Calculated properties

According to r²SCAN+U, with HSE06's ε∞, Mn₃TiO₈ (Pm) has a highest Γ-point phonon frequency including LO–TO splitting of 830 cm⁻¹ and a static birefringence Δn(0) of 2.51.
At the r²SCAN level, the (01-18) surface of Mg4O (R-3m) shows a surface formation energy of 0.66 J/m^2.
According to r²SCAN+rVV10, Ac₄InTe₃ (Pm3̄m) has a theoretical E_gap of 0.00 eV.
At the Boltzmann equation in the hybrid HSE06 level, 2H-CuAlO2 (P63/mmc) (temperature: 300) shows a HSE06 lattice thermal conductivity κ_lat at 300 K, averaged over x, y and z of 61.4 W/(m·K), a lattice thermal conductivity along the least conductive direction at 300 K (BTE, HSE06) of 51.57 W/(m·K), a lattice thermal conductivity anisotropy ratio κ_max/κ_min at 300 K (BTE, HSE06) of 1.57, an average phonon broadening relative to mode frequency at 300 K from the BTE with the HSE06 hybrid functional of 0.84 % and a relative coherence contribution to the lattice thermal conductivity at 300 K (BTE, HSE06) of 0.38 %. In the lab, CuAlO2 (delafossite, R-3m) shows a thermal conductivity of 3.5 W/(m K) (298 K, bulk material).
According to r²SCAN+rVV10, Ge₂SiAs (R3̄m) has a rigidity modulus of 36 GPa and a modulus of elasticity of 86 GPa.
According to r²SCAN, from the Fermi surface, V2CAs (P63/mmc) has a ⟨ħω_p⟩ of 4.05 eV.
At the DD-r²SCANH with spin-orbit coupling level, Ag₃Sn₅P₆ (I4̄3m) shows a theoretical E_gap of 1.00 eV.
According to OFR2, Fe2NiSi (Fm-3m) has an E_form of -0.16 eV/atom.
According to r²SCAN, a (1 1 1) slab of Sr₂Ir (Fm3̄m) has an E_vac − EF of 2.38 eV.
At the r²SCAN level, MnSi₄P₅ (P1) (remark: without LO-TO splitting) shows a highest phonon wavenumber at q = 0 (without LO–TO splitting) of 529 cm⁻¹.
According to HSE, PtSnTe (Pca2₁) has a theoretical E_gap of 0.20 eV.
According to r²SCAN, GdAsO (Imm2) has a magnetic moment of 0.00 Bohr magnetons per atom.
At the r²SCAN+rVV10, from the optical spectrum level, Sn₃Ta₂O₆ (P6₃/mcm) shows a Drude plasma frequency of 6.05 eV.
At the r²SCAN level, Y₂MoRu₃ (R3̄m) shows a rigidity modulus of 47 GPa and a modulus of elasticity of 130 GPa.
According to r²SCAN+U, Mg₂FeGaAl₂O₈ (C222₁) has a magnetic moment of 0.00 Bohr magnetons per atom.
According to r²SCAN+U, La₃BiFe₄O₁₂ (R3) has a ρ of 7.09 g/cm³.
At the r²SCAN level, FeRuSi₂ (Fm3̄m) shows a theoretical E_gap of 0.00 eV.
According to HSE, beryllium diphosphide (P4₂/ncm) has a theoretical minimum direct band gap of 1.21 eV and a ρ of 2.42 g/cm³. As measured, BeP2 (phase not stated) has a density of 2.49 g/cm³.
At the phonons alone in r²SCAN, at 300 K level, YMg₅Pd (Cmcm) (spin-orbit: if heavy) shows a phonon-limited electrical resistivity at 300 K (r2SCAN, including any spin-orbit correction) of 15.18 μΩ cm and an electron MFP at 300 K (r²SCAN, incl. SOC correction if any) of 13.4 nm.
At the r²SCAN level, Zn₂PdPt₂O₈ (C2/m) shows a volume per atom of 11.5 A^3/atom.
At the r²SCAN+rVV10 level, a (1 0 0) slab of ordered InAs₀.₁₂₅P₀.₈₇₅ (F4̄3m) shows a surface formation energy of 1.00 J/m^2.
According to HSE, B₁₂O₁₅N₂ (R32) has an E_form of -2.29 eV/atom.
According to r²SCAN+rVV10, HXeF (R3m) has a volume per atom of 21.0 A^3/atom.
At the HSE level, karrooite (MgTi2O5) (Cmcm) (wavelength: 193) shows a 193 nm refractive index calculated with the HSE06 hybrid functional of 2.29 and a Δn at 193 nm (HSE06 bands) of 0.106.
At the r²SCAN+rVV10 level, LiCu₂Bi₇Sb₂ (R3m) shows an E_form of -0.01 eV/atom.
At the r²SCAN+rVV10 with the gap of HSE06, with independent particles level, ZnIn2SnN4 (Pmn21) shows an extinction coefficient κ of the film at a wavelength of 193 nm of 1.13 and a thin-film refractive index (n) at λ = 193 nm of 2.25.
At the r²SCAN+U, of the electrons alone, at long wavelengths level, Al₂V₄O₁₃ (C2/m) shows a birefringence of 0.255 and an index of refraction of 2.332.
According to r²SCAN, AlGe₂ (Pmma) has a ħω_p,a of 5.15 eV, an ωp,b of 4.65 eV and a c-axis plasma energy ħω_p of 0.28 eV.
According to Boltzmann equation in PET-MAD, on a structure that the potential relaxed and DFT didn't, Al₂TeO₆ (P3̄1m) (temperature: 300) has a relative coherence contribution to the lattice thermal conductivity at 300 K (BTE, machine-learned potential) of 0.72 %, a four-phonon scattering rate normalized to the total rate for heat-carrying phonons at 300 K (BTE with MLP force constants) of 1.7 %, a phonon mean free path at 50% cumulative lattice thermal conductivity at 300 K (BTE, machine-learning potential) of 68.9 nm, a phonon thermal conductivity along a at 300 K from the BTE with MLIP force constants of 36.22 W/(m·K), a κ_lat along the b axis at 300 K from the phonon Boltzmann equation with a machine-learned potential of 36.22 W/(m·K) and a MLIP-based BTE lattice thermal conductivity along c at 300 K of 45.21 W/(m·K).
According to rev-vdW-DF2, Hg₅S₄O₁₄ (C2) has a ρ of 6.15 g/cm³ and an energy above the convex hull of competing phases of 33 meV/atom.
At the r²SCAN level, HfAl₂Ge (I4/mmm) shows a magnetic moment of 0.00 Bohr magnetons per atom.
According to r²SCANh, of the electrons alone, at long wavelengths, GeWO4 (P-421m) has a birefringence of 0.528 and an index of refraction of 2.526.